crystal & space group & system & method & remark & result \\
\hline
TaW6Mo & P2/m & -1% biaxial strain in the (001) plane & GGA-PBEsol & - & density of states within about 0.2 eV of the Fermi level 0.418 states/eV per atom; energy relative to the unstrained cell 4.893 meV/atom; mean in-plane stress, positive in tension -5.086 GPa \\
strontium selenite & #11 & - & GGA-PBEsol & - & shear modulus (Hill average) 26.69 GPa; Young's modulus (Hill average) 69.06 GPa; Poisson's ratio (Hill average) 0.294; longitudinal speed of sound in a polycrystal 4.391 km/s; transverse speed of sound in a polycrystal 2.374 km/s \\
SnZnS$_{3}$ & #161 & - & revPBE+D3 & doubtful: it includes the strain energy of another functional's geometry & formation energy -0.56 eV/atom \\
ZrCo$_{2}$Si$_{6}$ & #164 & biaxial ε$_{∥}$ = -2%, (11$\bar{2}$0) plane & PET-OMAD-S (machine-learned potential) & - & energy relative to the unstrained cell 10.15 meV/atom; mean in-plane stress, positive in tension -5.855 GPa \\